orthorhombic Ca2Ni6Cu3Ag (space group Imm2, No. 44) (+0.75% [001] uniaxial strain) was studied in PBEsol, where its mean atomic volume equals 14.2 A^3/atom.
Within rev-vdW-DF2, monoclinic TiPt2S3Se3 (space group Cm, No. 8) is found to have a mean atomic volume of 20.4 A^3/atom.